RPBE ΔSCF on r2SCAN+rVV10 geometries gives a surface Ta atom (bonded to 5 N, and to N of the adsorbate; 0.3 Å below the adsorbate-free surface's top heavy atom; Ta-N 2.08 to 2.45 Å, Ta-adsorbate N 1.93 Å) beside reacted W(NtBu)2(NMe2)2 (split into C10H24N3W (on N and Ta) and C2H6N (on Ta)) on clean c-TaN(100) with a distorted structure (adsorption density 0.65 nm⁻²) (remark: its lab check passed, but had no case like this; the thin slab distorts; the surface is metastable, as it has a lower form; the slab is probably too thin, so it may be 0.4 eV off; other products may be lower) a Ta 4f7/2 BE shift from the substrate signal of 0.48 eV.